DFT results

Calculations on a loss peak (mostly the O-H stretch of weakly hydrogen-bonded OH bonded to Si) in the infrared difference spectrum (after less before, reacting groups only, field normal to the surface, 20 cm-1 line width) of the step O-SiMe3* + SiH(NMe2)3 → O-SiH(NMe2)2* + SiMe3(NMe2) (earlier: SiMe3(NMe2) binds at O-H and loses NMe2 as HNMe2) on α-cristobalite SiO2(101) with 4.9 single silanols per nm² (1.6 nm² cell) with r2SCAN+rVV10 (remark: not checked against measurements; the product may have lower forms) yield an IR band strength lost per cell, taken as that of one line with the same peak amplitude of 17 km/mol.

Calculations on a loss peak (mostly the Ge-H stretch of GeH bonded to three Si) in the infrared difference spectrum (after less before, reacting groups only, field normal to the surface, 20 cm-1 line width) of the step H* + H* → H2(g) (at an adatom and the nearest rest atom (Si-H and Ge-H)) on otherwise clean Si(111)-2×2 with adatoms (1.5 nm² cell) with r2SCAN+rVV10 (remark: not checked against measurements; the product may have lower forms) yield an IR band strength lost per cell, taken as that of one line with the same peak amplitude of 12 km/mol.

Calculations on a loss peak (mostly the O-H stretch of hydrogen-bonded OH bonded to two Zn) in the infrared difference spectrum (after less before, reacting groups only, field normal to the surface, 20 cm-1 line width) of the step O-H* + O-AlMe2* → (O)2AlMe* + CH4 (earlier: AlMe3 monomer binds at O-H and loses Me as CH4) on a-InGaZnO4 (6.9 OH/nm²) (1.2 nm² cell) with r2SCAN+rVV10 (remark: not checked against measurements; one small patch, and a learned potential made the glass; noisy force constants; the product may have lower forms) yield an IR band strength lost per cell, taken as that of one line with the same peak amplitude of 24 km/mol.

Calculations on a loss peak (mostly the O-H stretch of weakly hydrogen-bonded OH bonded to Al) in the infrared difference spectrum (after less before, reacting groups only, field normal to the surface, 20 cm-1 line width) of the step O-H* + SiMe3(NMe2) → O-SiMe3* + HNMe2 on saturated AlN(10-10) with one Al–OH bond per topmost Al and one N–H bond per topmost N (0.9 nm² cell) with r2SCAN+rVV10 (remark: not checked against measurements; the product may have lower forms) yield an IR band strength lost per cell, taken as that of one line with the same peak amplitude of 42 km/mol.

Calculations on a loss peak (mostly the O-H stretch of weakly hydrogen-bonded OH bonded to three La) in the infrared difference spectrum (after less before, reacting groups only, field normal to the surface, 20 cm-1 line width) of the step O-H* + MoO2Cl2 → O-MoO2Cl* + HCl on hydroxylated hexagonal La2O3(0001), with 10.0 OH per nm² (1.2 nm² cell) with r2SCAN+rVV10 (remark: not checked against measurements; one of several forms of this termination; the product may have lower forms) yield an IR band strength lost per cell, taken as that of one line with the same peak amplitude of 6.0 km/mol.